DFT results

Sn5PoTe4 (I4/m), (112) surface by r2SCAN+rVV10 => surface energy 0.37 J m⁻²
PtLaGe2(150) (Immm) by r²SCAN => surface energy 0.93 J m⁻²
ZnMgSi (Cmmm) by r²SCAN => ΔHf 0.16 eV/atom
Cd2ZnBe7Te10 (P-4m2) by HSE06 => calculated direct gap Eg^dir 2.31 eV